Formula & Symmetry & Functional & Result & lab value \\
\hline
B2 AgMg & Pm-3m & PBEsol+D3(BJ) & bulk elastic modulus 84 GPa & bulk modulus 65.5 GPa (beta', single crystal, 300 K, from single-crystal elastic constants) \\
Pb2HfRuO6 & C2/m & RPBE & N(E) within ~0.2 eV of E_F 0.295 states/eV per atom; spin polarisation near the Fermi level -97.38 %; highest spin magnetic moment among all atomic sites 1.369 Bohr magnetons & - \\